rev-vdW-DF2 predicts that CH₃CH₂CHC on Ru(101̄5) has a minimum bond length from adsorbed-species carbon to surface ruthenium of 2.03 Å, a minimum bond length from adsorbed-species hydrogen to surface ruthenium of 1.95 Å, a max. C-C bond length (adsorbate) of 1.53 Å and a C-H bond length of the adsorbed species of 1.18 Å.